{"compound": "amorphous SiO2 with 4.1 OH per nm²", "system": "etch step (*O)3Si(OH) + HF(g) + HF(g) → (*O)2SiF(OH) + *OH + HF(g) (HF breaking the Si-O back bond, with a second HF as the proton's relay), at a site where one Si atom starts bonded to O at 1.59, O at 1.61, O at 1.64, O at 1.65 Å, 1.45 nm² cell", "method": "ωB97M-V//r2SCAN+rVV10 with a CCSD(T) cluster correction", "remark": "not checked against measurements; one patch of a glass that a learned potential made; one site of one small amorphous model; the surface is metastable, as it has a lower form", "joint adsorption energy of both molecules prior to reaction, with negative values for bound states [eV]": -1.24}
{"compound": "NH2/NH-terminated a-Si3N4 (4.3 NH2 nm⁻², 4.3 NH nm⁻²)", "system": "etch step (*N)2SiF2 + HF(g) + NH3(g) → (*N)SiF3 + *NH + NH3(g) (HF breaking the Si-N back bond, with NH3 as the proton's relay; once the site has reacted with 1 HF), Si site with initial bond lengths Si-F 1.59, 1.60 Å and Si-N 1.71, 1.73 Å, breaking the 1.71 Å bond, 1.16 nm² cell", "method": "RPBE//r2SCAN+rVV10", "remark": "not checked against measurements; one patch of a glass that a learned potential made; one site of one small amorphous model; the surface is metastable, as it has a lower form", "simultaneous adsorption energy of both reactant molecules (below zero when bound) [eV]": -0.46, "reaction energy from separated reactants to separated products at the most favorable site found [eV]": -1.25}